crystal & space group & system & method & remark & result \\
\hline
Mg-doped tetragonal (P42/nmc) HfO2 with Mg on 9.38% of cation sites and compensating vacancies on 4.69% of O sites & - & stress-free, Hf29Mg3O61 SQS supercell, one configuration & HSE06 on r²SCAN+rVV10 geometries & not checked against measurements; the tetragonal cell is distorted, and is tetragonal only on average; nearer to cubic than to tetragonal & energy of the highest filled state with respect to the polar Pca2_1 phase's, with the anions as the alignment reference -0.23 eV; conduction band minimum relative to that of the polar Pca21 phase (aligned at the anions) 0.52 eV \\
CoSi & P213 & free-standing 0.66 nm thick (100) film, 12 atomic layers, both faces Co/Si-terminated and cut 0.87 Å above the next Co/Si layer, with 5.2 O atoms/nm² adsorbed in an ordered layer on the top face, 300 K, current along the less conductive in-plane <100> axis & PBEsol on rescaled r²SCAN geometries & not checked against measurements; for the clean film: functionals differ widely on its moments & ballistic conductance relative to the clean film along the same crystal direction 0.734 \\
aqueous [Co(C3H2O4)(H2O)4]⁺/[Co(C3H2O4)(H2O)4] redox couple & - & ligand, in any protonation state: malonate & ωB97M-V/SMD//B3LYP-D4 with 12 explicit outer waters & the method's mean absolute error on like measurements is 0.19 V; a structure keeps a stray imaginary mode & standard half-cell reduction potential versus SHE 1.31 V \\
WSi2 (tungsten silicide) & No. 139 & (101) slab, outer planes as cut: Si/W/Si/Si at depths of 0.0/1.0/2.0/3.0 Å, axes: 3.2 × 3.2 × 7.9 Å & RPBE//rev-vdW-DF2 & not checked against measurements & surface formation energy 1.9 J m-2 \\
gas-phase dissociative ionization e⁻ + CoCp(CO)(NH3) → CoCp(NH3)⁺ + CO + 2 e⁻ & - & - & PBE0-D3(BJ)//ωB97X-D3(BJ) & not checked against measurements; a ground state's spin is unsure & 0 K thermochemical limit for the reaction 6.97 eV \\
gaseous Ge(tBu)Cl3 & - & name: (tert-butyl)trichlorogermane & ωB97X-D3(BJ) & - & zero-point energy 3.459 eV \\
In-Zn-O in the amorphous phase (In:Zn at. ratio 5:1) & - & O atom (bonded to 3 In; 2.25 Å from the defect) at interstitial H (charge -1; as a hydroxyl; nearest metals In at 2.4 Å, In at 2.7 Å, In at 2.7 Å, In at 2.7 Å and In at 2.8 Å) & LAK on r²SCAN geometries & such values missed their lab check; a learned potential made the glass; it may ionize in a larger cell; metals trap two of the electrons, and in HSE06 such forms are almost never as stable as charge +1 & C_Q (e²qQ/h) of ¹⁷O 5.22 MHz \\
In-Zn-O in the amorphous phase (In:Zn at. ratio 1:1) & - & In atom (bonded to 6 O; 2.94 Å from the defect) at interstitial H (charge +1; as a hydroxyl; nearest metals Zn at 2.3 Å, Zn at 2.5 Å, In at 2.6 Å, Zn at 2.9 Å and In at 2.9 Å) & HSE06 on r²SCAN geometries & such values missed their lab check, which had only other elements; a learned potential made the glass & ¹¹⁵In C_Q 273 MHz \\
one K atom on a free-standing 1H-MoSe2 sheet with an isolated Mo vacancy & - & - & rev-vdW-DF2 on r²SCAN+rVV10 geometries & not checked against measurements; assumes that the spin changes freely & barrier to cross the sheet from its landing position 2.35 eV \\
gas-phase reaction ZnMe(NHEt) → ZnMe + NHEt & - & - & CCSD(T)//PBE0-D3(BJ) & not checked against measurements & reaction enthalpy for bond cleavage at 298 K 338.6 kJ/mol \\
O on N's site in a stack of monoclinic HfO2(010) between TiN(001) electrodes with 3.7 more O per nm² & - & in the electrode, 4.2 Å from interface 1, coordinated by 6 Ti, 9.4×10¹³ cm⁻² & GGA-PBEsol & one site in one model; not checked against measurements & formation energy at the metal gate Fermi level, chemical potentials from O2 and N2 molecules -1.56 eV \\
clean Rh(111) & - & N atom (bonded to 2 C and Hf, and to Rh of the surface; one of 3 alike) of intact adsorbed Hf(NMe2)4, surface coverage 1.01 nm⁻² & RPBE ΔSCF on r²SCAN+rVV10 geometries & its lab check passed, but had no case like this & BE(N 1s) relative to the Fermi edge with single-line experimental calibration 398.56 eV \\